When O atom adsorbed on Ir(211) precovered with 1.6 methylcyclopentadienyl (MeCp) groups per nm² (surface cell area 1.82 nm²) is calculated with rev-vdW-DF2 (remark: this method missed its lab check on clean surfaces), the formation energy w.r.t. H2O(g) + H2(g) is -0.22 eV.